First-principles data

IrRh₃, thin (111)-oriented layer, about 11 Å thick, with Sb for the outermost Ir / DFT-PBEsol / DOS within ~0.2 eV of E_F 1.284 states/eV per atom